- OH-terminated amorphous Al2O3 (7.2 OH nm⁻²), reaction MoO2Br2 → MoO2Br* + Br* at a full inhibitor layer of bis(dimethylamino)dimethylsilane (bound by SiMe2(NMe2)2 + H* → SiC4H12N* + C2H7N; 1.8 per nm²), less one molecule per cell,, 1.11 nm² cell: r²SCAN+rVV10 (remark: one patch of a glass that a learned potential made; the slab has a lower form) Bader charge of the reacting Al atom at the transition state 2.58 e, Bader charge of the reacting O atom at the transition state -1.40 e, Bader charge of the reacting Mo atom at the transition state 2.52 e, Bader charge of the reacting Br atom at the transition state -0.72 e